Computed values

1. SZn (#216), in tension along [100], other stresses relaxed: r2SCAN meta-GGA (remark: not checked against measurements; approximate; only a few wavevectors were tested) σ_true at first loss of stability (by phonon softening) 24.6 GPa, nominal tensile strain at the onset of instability 30.8 %